Calculated properties

When ScSb3Se4TeS in Pm, no. 6 is calculated with LC-ωPBE (remark: doubtful: it includes the strain energy of another functional's geometry), the mixing energy relative to ScSb3Se4Te2 and ScSb3Se4S2 in the Pm structure is -3.064 meV/atom.